isotropic Eliashberg theory in r2SCAN run on ZrSi2-type hafnium disilicide finished: isotropic Eliashberg Tc = 0.0 K
r²SCAN run on Zn2In(BO3)Br2 (R32, rhombohedral) finished: net spin moment = 0.00 μB/atom
r²SCAN run on AlSi7O5N7 (P1, triclinic) finished: wavenumber of the most intense infrared band in the 770–1250 cm⁻¹ region = 908 cm^-1, fraction of the full-spectrum IR intensity in the strongest line between 770 and 1250 cm⁻¹ = 14 %, IR intensity of the strongest mode between 770 and 1250 cm⁻¹ = 3016 km/mol per formula unit, volume-normalized sum of IR mode intensities from 770 to 1250 cm⁻¹ = 67.99 km/mol per Å³
r2SCAN, from the optical spectrum run on Nb2CSb2 (R-3m) finished: Drude plasma frequency = 4.97 eV
HSE run on Sc(CN2)F (Amm2) finished: net spin moment = 0.00 μB/atom
HSE run on barium zinc fluoride (I41/a, tetragonal) finished: calculated band gap = 7.54 eV
phonons alone in r2SCAN, at 300 K run on FeB-type YCu (Pnma, orthorhombic) finished: r2SCAN electron mean free path at room temperature = 5.1 nm
r²SCAN run on Sr3YCu3O8 (I4mm) finished: atomic volume = 13.0 Å³ per atom
r2SCAN+rVV10 run on LaOs2Si2 (I4/mmm, tetragonal) finished: net spin moment = 0.00 μB/atom
a relaxation time of 10 fs in r2SCAN with spin-orbit coupling run on SrSiH6 (R-3m), temperature: 300, doping: 19 finished: (S²σ)_max for electron doping (CRTA, τ = 10 fs, T = 300 K) = 2.7 μW/(cm K²), (S²σ)_max for hole doping (CRTA, τ = 10 fs, T = 300 K) = 48.9 μW/(cm K²)
GGA-PBEsol run on KYGe4 (R-3m) finished: net spin moment = 0.00 μB/atom
r2SCAN+rVV10 run on Lu2RhCl2 (P-3m1, trigonal) finished: D_calc = 7.49 g/cm3, energy above the lowest-energy combination of other phases = 139 meV atom⁻¹, E_coh = 5.20 eV atom⁻¹, D(EF) = 0.44 per eV per atom